First-principles data

Ta substituting for Mo (Ta_Mo) in MoCo₂ intermetallic [I4₁/amd, No. 141] (-1.2% biaxial strain in the (001) plane, 1/8 doping) was studied in DFT-PBEsol, where its substitutional energy equals -0.8 eV.

Within PBE+D3(BJ), Ge substituting for As (Ge_As) (site 2 of 2) in Al2 As1 P1 [Cm, No. 8] (1 out of 12) (remark: doubtful: it includes the strain energy of another functional's geometry) is found to have a substitutional energy of 2.0 eV.

Within DFT-PBE, Cd substituting for Cu in CuInO2 [C2/m] (under +0.75% of biaxial strain in the (11-20) plane, 1 in 9) (remark: doubtful: it includes the strain energy of another functional's geometry) is found to have a substitutional energy of 0.1 eV.

Within DFT-PBEsol, Si substituting for As (Si_As) (site 2 of 5) in As5 Ga2 In4 P1 [P3m1, No. 156] (1 out of 15) is found to have a substitutional energy of 1.3 eV.

Within DFT (LDA), Fe substituting for Ga (site 4 of 4) in Ga4Te3S [P1] (1 in 16) (remark: doubtful: it includes the strain energy of another functional's geometry) is found to have a substitutional energy of 2.4 eV.

Within RPBE, Te substituting for Sb (Te_Sb) (site 1 of 2) in As1 Ga3 Sb2 [P3m1, No. 156] (1 out of 8) (remark: doubtful: it includes the strain energy of another functional's geometry) is found to have a substitutional energy of 0.0 eV.

Within DFT-PBEsol, Ga substituting for Al in Al2Cu [P-3m1] (under +2% of biaxial strain in the (0001) plane ({111} on the underlying cubic axes), 1 in 18) (remark: doubtful) is found to have a substitutional energy of 0.1 eV.

Within MACE-MPA-0 (machine-learned potential), Ag substituting for Hg (Ag_Hg) (site 1 of 3) in Cd3 Hg3 Se2 Te4 [P1, No. 1] (1 out of 6) is found to have a substitutional energy of 0.1 eV.

Within PET-OMat-S+D3(BJ) (machine-learned potential), Cl substituting for Se (site 2 of 5) in Hf2Sn2S3Se5 [Pm] (1 in 10) is found to have a substitutional energy of -1.4 eV.

Ga substituting for Zn (Ga_Zn) (site 2 of 2) in Cd₂HgZn₂S₅ (cadmium mercury zinc sulfide) [R3m, No. 160] (1 out of 8) was studied in DFT (LDA) (remark: doubtful: it includes the strain energy of another functional's geometry), where its substitutional energy equals 1.0 eV.

Cu substituting for Mg (Cu_Mg) in cubic magnesium silicide (1 out of 32) was studied in DFT-r2SCAN (remark: doubtful), where its substitutional energy equals 1.2 eV.

Within PET-OMat-S (machine-learned potential), C substituting for N (C_N) (site 4 of 4) in YSc₅N₆ (yttrium scandium nitride) [P2/m, No. 10] (1 out of 12) is found to have a substitutional energy of 3.7 eV.